DFT results

| formula | symmetry | functional | result |
|---|---|---|---|
| WCu₆Sn | P4/mmm, No. 123 | PBEsol | cell volume per atom 13.2 Å3/atom |
| CoNiAgIr | Pmm2, No. 25 | PBEsol+SOC | N(E) within ~0.2 eV of EF 1.357 states/eV per atom; largest local spin magnetic moment μ_spin 1.686 μB; largest magnitude of the atomic orbital moment μL 0.078 μB |